NbS4Se4W3 (space group #6) by PBE+D3(BJ) => density of states within about 0.4 eV of the Fermi level 0.251 states/eV per atom
ordered WGe0.5Si1.5 (space group #65), vanadium-for-W substitution (next to 10 Si), 1 of 8 replaced by r2SCAN => density of states within about 0.4 eV of the Fermi level 0.183 states/eV per atom
Ti4C3N (space group R-3m), neutral C vacancy (site 2 of 2), 32-atom cell by r2SCAN => density of states within about 0.4 eV of the Fermi level 0.260 states/eV per atom
Hf3N4Nb (space group #221) by RPBE => density of states within about 0.4 eV of the Fermi level 0.383 states/eV per atom
Mg4P2Se (space group P4/mmm), neutral P-on-Se antisite, 28-atom cell by PBE => density of states within about 0.4 eV of the Fermi level 0.486 states/eV per atom
NiW (space group #123), neutral W vacancy, 32-atom host supercell by rev-vdW-DF2 => density of states within about 0.4 eV of the Fermi level 0.861 states/eV per atom
Sr3CrN3 (space group P63/m), In substituting for Cr, 1 in 4 by PW91 => density of states within about 0.4 eV of the Fermi level 0.225 states/eV per atom, net spin moment of the cell 0.001 μB, largest spin moment on one atom 0.000 μB
InGa2SbAs2 (space group P3m1), neutral Sb vacancy, 24-atom cell by LDA (remark: doubtful) => density of states within about 0.4 eV of the Fermi level 0.126 states/eV per atom
CdGe2Li2Sn (space group #160), neutral Li vacancy (10-fold site), 24-atom host supercell by PBEsol => density of states within about 0.4 eV of the Fermi level 0.189 states/eV per atom
C6Si3TaTi2 (space group #156), N-for-C substitution (site 5 of 6), with 4.17% nitrogen by PBEsol (remark: doubtful) => density of states within about 0.4 eV of the Fermi level 0.169 states/eV per atom
MnGa4 (space group Im-3m), neutral Ga vacancy, 30-atom cell by TPSS => density of states within about 0.4 eV of the Fermi level 0.276 states/eV per atom, net spin moment of the cell 0.000 μB, largest spin moment on one atom 1.285 μB
ordered Ge0.4Sn0.6 (space group #12), As-for-Ge substitution (site 1 of 2), 1 of 12 replaced by LDA => density of states within about 0.4 eV of the Fermi level 0.178 states/eV per atom
PbSiSn2 (space group #25), In-for-Sn substitution (next to 2 Pb and 2 Sn), with 12.5% indium by PBEsol+D3(BJ) => density of states within about 0.4 eV of the Fermi level 0.245 states/eV per atom
NbSiC2 (space group Pm), Ta substituting for Nb (site 1 of 5), 10% Ta by PBEsol (remark: doubtful: the cell isn't fully relaxed) => density of states within about 0.4 eV of the Fermi level 0.316 states/eV per atom
Al4N3P (space group P3m1), neutral Li interstitial, 32-atom cell by SCAN => density of states within about 0.4 eV of the Fermi level 0.099 states/eV per atom
CoLi2NiO4 (space group #74), Si-for-Co substitution, 1 of 4 replaced by vdW-DF-C09 => density of states within about 0.4 eV of the Fermi level 0.253 states/eV per atom, spin polarisation near the Fermi level 74.99 %, net spin moment of the cell 5 μB, largest spin moment on one atom 0.974 μB
MnP-type cobalt monoarsenide, (010) surface plane, 3.5 Å thick by r2SCAN+rVV10 => density of states within about 0.4 eV of the Fermi level 0.655 states/eV per atom, spin polarisation near the Fermi level -16.45 %, largest spin moment on one atom 0.302 μB
CsAgF3 (space group I4/mcm), Rb substituting for Cs, 1 in 6 by PBEsol => density of states within about 0.4 eV of the Fermi level 0.246 states/eV per atom
Ti2NbAl9 (space group C2/m), neutral Al vacancy (site 5 of 5), 36-atom cell by vdW-DF-cx => density of states within about 0.4 eV of the Fermi level 0.453 states/eV per atom
MoS3TeV (space group #156), neutral antisite S on the Mo sublattice, 24-atom host supercell by LDA => density of states within about 0.4 eV of the Fermi level 0.504 states/eV per atom, net spin moment of the cell 0.003 μB, largest spin moment on one atom 0.003 μB
Sn2GeTe5Se, sheet by r2SCAN => density of states within about 0.4 eV of the Fermi level 0.455 states/eV per atom
OTi2Zr (space group #65), neutral Ti vacancy, 32-atom host supercell by WC => density of states within about 0.4 eV of the Fermi level 0.777 states/eV per atom
B4ReTh (space group #65) by SCAN => density of states within about 0.4 eV of the Fermi level 0.220 states/eV per atom
CaF2-type cobalt disilicide, neutral antisite Si on the Co sublattice, 24-atom host supercell by r2SCAN => density of states within about 0.4 eV of the Fermi level 0.234 states/eV per atom
tetragonal Bi2Pd, -1.2% biaxial strain in the (001) plane by rev-vdW-DF2 => density of states within about 0.4 eV of the Fermi level 0.423 states/eV per atom
HfSe2SnTe2 (space group #6) by rev-vdW-DF2 => density of states within about 0.4 eV of the Fermi level 0.300 states/eV per atom
NbSe4W (space group #187), Bi-for-W substitution, 1 of 4 replaced by LDA => density of states within about 0.4 eV of the Fermi level 0.550 states/eV per atom
SrSnP (space group P4/nmm), neutral Sr vacancy, 24-atom cell by PBEsol (remark: doubtful: the average over energy may be far from the value at the Fermi level itself, and can even change the other way) => density of states within about 0.4 eV of the Fermi level 0.312 states/eV per atom
CoNiSi4 (space group #166), neutral Ni self-interstitial, 24-atom host supercell by PBEsol => density of states within about 0.4 eV of the Fermi level 0.208 states/eV per atom
Ag3Al4 (space group #139), B-for-Al substitution (next to 4 Ag and 8 Al), 1 of 20 replaced by LDA => density of states within about 0.4 eV of the Fermi level 0.333 states/eV per atom
HfNbO4 (space group #115), Bi-for-Hf substitution, 1 of 4 replaced by PBE (remark: doubtful) => density of states within about 0.4 eV of the Fermi level 0.206 states/eV per atom
Hf2S5TeZr (space group #156), neutral H in an interstitial position, 36-atom host supercell by PBE+D3(BJ) => density of states within about 0.4 eV of the Fermi level 0.171 states/eV per atom